Computed values

* Rh6SnPb (space group Cmmm): MS2 (remark: doubtful: it includes the strain energy of another functional's geometry) ΔH_mix relative to Rh3Sn (I4/mmm) and Rh3Pb (I4/mmm) 1.378 meV/atom